r²SCAN predicts that interstitial N in wurtzite GaN (P63mc) (net spin 2 μB at charge +1 and 1 μB at charge 0) (remark: this method missed its lab check) has a (+/0) thermodynamic transition level above the valence band edge of 1.49 eV and a (+/0) thermodynamic transition level below the conduction band edge of 0.88 eV.
r²SCAN+rVV10 with HSE06 band edges gives Agᵢ in 2H-WSe₂ (remark: a lower state may be missing; less sure for a partly filled d or f shell; may be too deep; only probably shallow) a (+/0) thermodynamic transition level above the valence band edge of 1.43 eV and a (+/0) thermodynamic transition level below the conduction band edge of 0.07 eV.